First-principles data

| crystal | symmetry | system | method | result |
|---|---|---|---|---|
| Al$_{12}$CdO$_{24}$Sn$_{5}$ | Pm | - | r²SCANh | theoretical E$_{gap}$ with SO coupling 4.18 eV; mass density 3.91 g/cm³; energy above the lowest-energy combination of other phases 124 meV per atom |
| Mg$_{12}$Mn$_{4}$Pd$_{8}$Rh$_{9}$Sr$_{2}$ | P$\bar{3}$m1 | orbitals: Mg Mn Pd Rh Sr | r²SCAN+rVV10 | Mg s-orbital weight at E$_{F}$ in the free-standing layer 10 %; Mn s-orbital weight at E$_{F}$ in the free-standing layer 3 %; Mn d-orbital character of the states at E$_{F}$ in the freestanding monolayer 8 %; Pd s-orbital weight at E$_{F}$ in the free-standing layer 7 %; Pd d-orbital character of the states at E$_{F}$ in the freestanding monolayer 6 %; Rh s-orbital weight at E$_{F}$ in the free-standing layer 6 % |
| Al$_{2}$CuRh (211) surface | Fm$\bar{3}$m | - | r²SCAN | surface energy 1.77 J/m^2 |
| Al$_{3}$As$_{4}$CdLi | P$\bar{4}$3m | - | DD-RSH-CAM with spin-orbit coupling | theoretical VBM–CBM gap 2.05 eV |
| W3AlB3 | Cmcm | - | r²SCAN | mass density 13.35 g/cm³; energy above the lowest-energy combination of other phases 11 meV per atom; cohesive energy E$_{c}$ 6.93 eV atom⁻¹; total DOS at the Fermi energy 0.28 per eV per atom |
| AlBa$_{2}$O$_{6}$Ta | R$\bar{3}$m | - | HSE06 | theoretical VBM–CBM gap 5.09 eV |
| AlNbPt | Cmcm | - | r²SCAN | bulk elastic modulus 208 GPa |
| Heusler Rh$_{2}$SnTi | - | - | r²SCAN | enthalpy of formation -0.70 eV atom⁻¹ |
| antiperovskite Ca3SnO | Pm-3m | - | HSE06 | theoretical direct gap E$_{g}$^dir 0.37 eV; theoretical E$_{gap}$ with SO coupling 0.23 eV |
| CuLi$_{3}$S$_{2}$ | Ibam | substitutional nickel on the copper site | r²SCAN, against HSE06's band edges | donor energy level below the bottom of the conduction band 2.22 eV; depth ΔE of the deepest defect level from the closer of E$_{c}$ and E$_{v}$ 0.92 eV; E$_{A}$ − E$_{V}$ 2.17 eV; classical capture barrier 1.74 eV; acceptor-related emission peak energy 1.74 eV |
| B$_{8}$Hf$_{5}$Tl$_{2}$ | P$\bar{6}$m2 | - | r²SCAN | net spin moment 0.00 μB/atom |
| Ag$_{2}$Hf$_{2}$N | R$\bar{3}$m | - | r²SCAN | cell volume per atom 16.5 A^3/atom |
| ScCo2In | Pmma | - | r²SCAN | mass density 6.96 g/cm³; energy above the lowest-energy combination of other phases 4 meV per atom; cohesive energy E$_{c}$ 4.25 eV atom⁻¹; total DOS at the Fermi energy 0.54 per eV per atom |
| STe | P3$_{1}$21 | - | r²SCAN+rVV10 | net spin moment 0.00 μB/atom |
| B$_{11}$Cs$_{3}$H$_{2}$Si | C2/m | - | HSE06 | theoretical VBM–CBM gap 1.26 eV |
| La3BiSe3 | R3c | elements: metals | r²SCAN+rVV10 | minimum site-exchange energy of two unlike atoms 6.00 eV |